orthorhombic MgTiGeO5 [Amm2, orthorhombic], (010) biaxial strain, ε = +2.4% by rigid-ion Morse (force field) → energy relative to the unstrained cell 8.280 meV/atom, mean in-plane stress, positive in tension 4.786 GPa
GeS2, 2D form, -0.8% in-plane biaxial strain by DFT-PBE → energy relative to the unstrained cell 1.665 meV/atom, mean in-plane stress, positive in tension -0.604 N/m
anatase TiO2 [I41/amd, tetragonal], +2% axial strain along [110] at fixed cross-section by SCAN → energy relative to the unstrained cell 3.831 meV/atom, uniaxial stress, positive in tension 6.417 GPa
LuYO3 [P3m1], +2% biaxial strain in the (0001) plane by PET-OMat-S (machine-learned potential) → energy relative to the unstrained cell 9.148 meV/atom, mean in-plane stress, positive in tension 5.375 GPa
InSbTe3, 2D form, +0.75% in-plane biaxial strain by PET-OMat-S (machine-learned potential) → energy relative to the unstrained cell 0.817 meV/atom, mean in-plane stress, positive in tension 0.537 N/m
orthorhombic In3PAsSb [Imm2, orthorhombic], (100) biaxial strain, ε = +1.5% by DFT-PBE → energy relative to the unstrained cell 3.861 meV/atom, mean in-plane stress, positive in tension 1.351 GPa
tetragonal Ni3Cu3Al2 [P-4m2, tetragonal], (110) biaxial strain, ε = -1.5% by EAM (force field) → energy relative to the unstrained cell 2.088 meV/atom, mean in-plane stress, positive in tension -1.802 GPa
rhombohedral ordered InGa0.5Al0.5O3 [R3, rhombohedral], (10-10) biaxial strain, ε = +4.5% by SevenNet-0+D3(BJ) (machine-learned potential) → energy relative to the unstrained cell 34.58 meV/atom, mean in-plane stress, positive in tension 10.47 GPa
orthorhombic SnSi2Ge3 [Imm2, orthorhombic], (001) biaxial strain, ε = +2.4% by GFN1-xTB (tight binding) → energy relative to the unstrained cell 8.560 meV/atom, mean in-plane stress, positive in tension 2.279 GPa
C40 MoSi2, (0001) biaxial strain, ε = +3.6% by DFT-PBEsol → energy relative to the unstrained cell 41.26 meV/atom, mean in-plane stress, positive in tension 12.94 GPa
beta-SnS [Cmcm], -1.2% uniaxial strain along [001] by DFT (LDA) → energy relative to the unstrained cell 0.761 meV/atom, uniaxial stress, positive in tension -0.855 GPa
monoclinic ordered Co2Hf0.5Zr0.5Si2 [C2/m, monoclinic], (100) biaxial strain, ε = +2% by PET-OMAD-S (machine-learned potential) → energy relative to the unstrained cell 10.38 meV/atom, mean in-plane stress, positive in tension 6.145 GPa
tetragonal Sn3CGe2 [I-4m2, tetragonal], (001) biaxial strain, ε = +1.5% by MACE-MPA-0 (machine-learned potential) → energy relative to the unstrained cell 2.882 meV/atom, mean in-plane stress, positive in tension 1.250 GPa
WMo2S6, sheet, +2.4% biaxial strain in its plane by PET-OMAD-S (machine-learned potential) → energy relative to the unstrained cell 16.79 meV/atom, mean in-plane stress, positive in tension 3.747 N/m
monoclinic Cd5ZnS5Se [P2, monoclinic], -1.5% [001] uniaxial strain by Stillinger-Weber (force field) → energy relative to the unstrained cell 1.471 meV/atom, uniaxial stress, positive in tension -1.275 GPa
trigonal AlYO3 [P3m1, trigonal], (0001) biaxial strain, ε = +1% by PET-OMat-S (machine-learned potential) → energy relative to the unstrained cell 2.181 meV/atom, mean in-plane stress, positive in tension 2.693 GPa
monoclinic ordered Ge0.125Si0.875 [Pm, monoclinic], [010]–[100] shear strain: +1.5% by GFN1-xTB (tight binding) → energy relative to the unstrained cell 0.526 meV/atom, shear stress 0.499 GPa
InGaSb2 [P3m1], +1% uniaxial strain along [1-100] by PET-MAD-S 1.6+D3(BJ) (machine-learned potential) → energy relative to the unstrained cell 0.650 meV/atom, uniaxial stress, positive in tension 0.666 GPa
monoclinic ordered Sn0.5Ge0.5Si2N4 [Pm, monoclinic], +1.5% [001] uniaxial strain by GFN1-xTB (tight binding) → energy relative to the unstrained cell 1.476 meV/atom, uniaxial stress, positive in tension 2.692 GPa
Cd6S3SeTe2 [P3m1], -1.5% uniaxial strain along [11-20] by Stillinger-Weber (force field) → energy relative to the unstrained cell 1.472 meV/atom, uniaxial stress, positive in tension -1.124 GPa
rhombohedral Y2Sc2GaN5 [R3m, rhombohedral], -3% (0001) biaxial strain, out-of-plane dimension fixed by SevenNet-l3i5 (machine-learned potential) → energy relative to the unstrained cell 32.31 meV/atom, mean in-plane stress, positive in tension -14.41 GPa
phenacite-type Ge3N4, (0001) biaxial strain, ε = +3% by DFT-PBEsol → energy relative to the unstrained cell 27.40 meV/atom, mean in-plane stress, positive in tension 11.37 GPa
Cd3SeTe2 [C2], +1.5% biaxial strain in the (001) plane by PET-OMAD-S (machine-learned potential) → energy relative to the unstrained cell 2.197 meV/atom, mean in-plane stress, positive in tension 0.796 GPa
tetragonal ordered Hf0.5Zr0.5O2 [I41/a, tetragonal], +3% (001) biaxial strain, out-of-plane dimension fixed by PET-OMat-S (machine-learned potential) → energy relative to the unstrained cell 34.18 meV/atom, mean in-plane stress, positive in tension 14.89 GPa